Simulation summary

PbAt2, two-dimensional (2D) nanosheet; rVV10; ionization potential 6.0 eV
GaTeSiAs, two-dimensional (2D) nanosheet, two monolayers in the same orientation, tellurium above tellurium; HSE06+D3 (remark: doubtful); ionization potential 5.8 eV
Te2Se, two-dimensional (2D) nanosheet, bilayer, one layer rotated by 180°, Te directly above Se; DFT-LDA (remark: doubtful); ionization potential 5.7 eV
ordered GeSe0.5Te0.5, two-dimensional (2D) nanosheet, bilayer, one layer rotated by 180°, Se directly above Te; mTASK (remark: doubtful); ionization potential 2.7 eV
NiO2, sheet, two layers, turned 180°, O over O; r²SCAN+D3(BJ); ionization potential 8.6 eV
Mg2Ga2S5, sheet; r²SCAN+D3(BJ); ionization potential 5.7 eV
Pb2Bi2S5, two-dimensional (2D) nanosheet; DFT (r2SCAN); ionization potential 6.3 eV
SnAt2, two-dimensional (2D) nanosheet, bilayer, 180° twist, At on top of At; r²SCAN+rVV10; ionization potential 5.4 eV